Computed values

Within CHGNet 0.3.0 (machine-learned potential), fluorite-type AuGa₂ (-2.4% uniaxial deformation along [001]) (remark: without LO-TO splitting) is found to have an ω_max(Γ) of 91 cm⁻¹.
CsCl-type YIn was studied in DFT (PBEsol) (remark: without LO-TO splitting), where its ω_max(Γ) equals 134 cm⁻¹.